Simulation summary

Compound, System, Method, Hirshfeld charge on the Y atom [e], Least positive Hirshfeld charge on one cyclopentadienyl ligand [e], Most positive Hirshfeld charge on one cyclopentadienyl ligand [e], Hirshfeld charge on the Br atom [e], Hirshfeld spin population on the Y atom, Lowest Hirshfeld spin population on one cyclopentadienyl ligand
gaseous YCp2Br⁺, "doublet, cation of: bromobis(cyclopentadienyl)yttrium", ωB97X-D3(BJ), 0.64, 0.08, 0.47, -0.18, 0.02, 0.07